DFT results

1. unsupported (100) slab of rutile TiO<sub>2</sub> (space group P42/mnm) containing 6 cation layers, zero adsorbate coverage: r²SCAN+rVV10 (remark: not checked against measurements; these methods wrongly put other TiO2 phases below rutile) energy relative to bulk rutile (P42/mnm) 327.5 meV per cation